Computed values

At the transition-state theory on rev-vdW-DF2//r2SCAN+rVV10 level, the etch step (*O)2Si(CH3)2 + H2O(g) → (*O)2Si(CH3)(OH) + CH4(g) (H2O replacing CH3) on a-SiO2 with 4.1 Si-CH3 groups/nm² (attack on the 1.85 Å bond of the Si with pre-reaction bonds to O (1.64, 1.65 Å) and C (1.84, 1.85 Å), in a cell of 1.45 nm²) (remark: r2SCAN+rVV10 missed its lab check on barriers; may include the release of crowding strain; one patch of a glass that a learned potential made; one site of one small amorphous model) shows a log10 of the rate of passage through the TS in s⁻¹ per free site from the gas-phase reactant at 1 Torr and 25 °C of -27.3, a log10 of the rate of passage through the TS in s⁻¹ per free site from the gas-phase reactant at 1 Torr and 250 °C of -14.8, a log10 of the rate of passage through the TS in s⁻¹ per free site from the gas-phase reactant at 1 Torr and 600 °C of -7.9, a log10 of the forward rate constant (s⁻¹) at 25 °C, starting from the adsorbed reactant of -23.0, a log10 of the forward rate constant (s⁻¹) at 250 °C, starting from the adsorbed reactant of -8.5 and a log10 of the forward rate constant (s⁻¹) at 600 °C, starting from the adsorbed reactant of -0.9.

At the transition-state theory on RPBE//r2SCAN+rVV10 level, the etch step SF6(g) → 3 F (each on 1 Si) + SF3 (on 1 Si) (SF6 breaking its S-F bond) on clean Si(100) surface in the p(2×2) buckled-dimer reconstruction (1.18 nm² supercell) (remark: not checked against measurements) shows a lg(r/s⁻¹) per free surface site at 25 °C, starting from the gas at a pressure of 1 Torr of -5.4, a lg(r/s⁻¹) per free surface site at 250 °C, starting from the gas at a pressure of 1 Torr of -1.8 and a lg(r/s⁻¹) per free surface site at 600 °C, starting from the gas at a pressure of 1 Torr of 0.5.